Computed values

DFT (r2SCAN) gives monoclinic Ce2Pd4In5 (P21/m) an average Bader volume of Ce of 21.7 Å³, an average Bader volume of Pd of 21.4 Å³ and an average Bader volume of In of 21.0 Å³.